gas-phase dissociation V(OH)(OEt)3⁺ → V(OEt)3 + OH⁺; ωB97M-V//ωB97X-D3(BJ) (remark: not checked against measurements); dissociation energy at 0 K: 9.78 eV
Cl at the (10-13)[1-210] symmetric tilt grain boundary in hcp Ru, substituting for Ru, 1.5 solute atoms per nm²; LAK + Landauer transport (remark: the same calculation in r2SCAN missed its lab check on pure metals' clean boundaries; may not be converged); specific resistance added to the clean boundary's: 0.099 fΩ m²; specific resistance: 0.418 fΩ m²; mean electron reflection probability: 42.6 %; Landauer conductance per area: 1.019 ×10¹⁵ S/m²
BAs (F-43m), Cd on B's site at the B core of the 90° Shockley partial, Burgers vector 1/6⟨112⟩, line along ⟨110⟩, glide plane (111), core structure: glide set, with the double-period reconstruction, one defect per 13.5 Å of line; r2SCAN (remark: this method missed its lab check in Si; the clean dislocation would itself be charged); binding energy to the dislocation (positive if they attract, Fermi level at mid-gap, charge 0 at the core and -1 in the bulk): 1.24 eV
amorphous In-Ga oxide (In:Ga = 1:5), O atom (neighbours Ga at 1.84 Å (which has 4 O), Ga at 1.89 Å (4 O), Ga at 1.95 Å (5 O); 2.39 Å from the defect) at an O vacancy holding one H (charge +1; as H on metal; the missing O was bonded to 4 Ga; nearest metals Ga at 1.9 Å, Ga at 2.2 Å, Ga at 2.3 Å, Ga at 2.5 Å and Ga at 3.3 Å); LAK on r2SCAN geometries (remark: such values missed their lab check; a learned potential made the glass); quadrupole coupling C_Q of ¹⁷O: 6.10 MHz; field-gradient asymmetry η: 0.47
diffusion of the Al vacancy along the coincidence interface of Al-terminated θ-CuAl2(001) with Ta-terminated WC-type TaN(0001), matched at 3:15 surface cells, rotated by 15°, TaN strained by 0.1% and -3.7%; RPBE (remark: the same calculation in r2SCAN missed its lab check; an idealized interface); segregation energy from the same defect in bulk CuAl2 (negative if bound): -0.79 eV
bare Ir(111), O atom (bonded to 3 Ir of the surface) of the adsorbed product of the step MoO2Cl2 → MoOCl2* + O*, coverage 0.98 per nm²; PBEsol ΔSCF on r2SCAN+rVV10 geometries (remark: not checked against measurements; the product may have lower forms); core-level O 1s binding-energy shift (relative to O bonded to Mo in gaseous MoO2Cl2, after adding the adsorbate-free surface's work function): -2.36 eV
clean bixbyite Y$_{2}$O$_{3}$(111) surface, etch step *OH + *OH → *O + H2O(g) (H2O forming from OH and a neighbouring OH; once the site has reacted with 2 HCl), 1.94 nm² cell; r2SCAN+rVV10 (remark: the initial surface may have a lower form); zero-point correction to the reaction energy (to the separated products): -0.07 eV
reaction W((CH3)3CN)2(N(CH3)2)2(g) + 5/2 SiH3Cl(g) → WSi2(s) + 2 CH3C(CH2)CH3(g) + 2 CH3NCH2(g) + 1/2 SiCl2(g) + 2 H2(g) + 3/2 HCl(g) + 2 NH3(g); rev-vdW-DF2 (remark: this method missed its lab check, putting depositions too far uphill); electronic reaction energy: 3.13 eV; reaction free energy with each gas at 1 bar (200 °C): -1.57 eV; reaction free energy with each gas at 1 bar (300 °C): -2.48 eV; reaction free energy with each gas at 1 bar (400 °C): -3.40 eV
diamond-structure Si (Fd-3m) in which Ti replaces 1.56% of the atoms (N_Ti = 7.7×10²⁰ cm⁻³), periodic array of neutral dopants, at the undoped r2SCAN lattice, no spin-orbit coupling; LAK on r2SCAN geometries (remark: not checked against measurements); number of free carriers per dopant in the host's bands: 0.00
isolated Sb adatom at the B-type step (triangular microfacet) on Hf(0001); transition-state theory on r2SCAN+rVV10 with PBEsol's prefactor (remark: this method missed its lab check on barriers; the slab's magnetism may be an artefact); rate per path of hopping along the step's foot (25 °C): 4100 s⁻¹; rate per path of hopping along the step's foot (100 °C): 230000 s⁻¹; rate per path of hopping along the step's foot (250 °C): 2.3e+07 s⁻¹; rate per path of hopping along the step's foot (400 °C): 2.9e+08 s⁻¹
wurtzite AlN (P6$_{3}$mc, No. 186), Mo-for-Al substitution, charge +1, spin 1, about C3v symmetry, nucleus: Al with 4 N at 1.89 to 1.91 Å, 3.22 Å from the atom with the most spin, mean of 3 alike; r2SCAN on HSE06 geometries (remark: the isotropic part lacks core polarization); isotropic ²⁷Al hyperfine coupling a: 8.57 MHz; axial ²⁷Al hyperfine coupling b (A∥ = a + 2b): 0.97 MHz
Sb_2 supported on Si(100)(2×1)-H, two H per dimer (one on each dimer atom), lowest heaped or upright form; r2SCAN+rVV10; shortest Sb-Sb distance within the cluster: 2.48 Å; shortest distance to a surface H atom: 3.07 Å; net Bader charge on the cluster: 0.03 e; net Hirshfeld spin moment on the cluster: 0.0 μB; adhesion energy against the free cluster frozen in this shape (positive if bound): 0.27 eV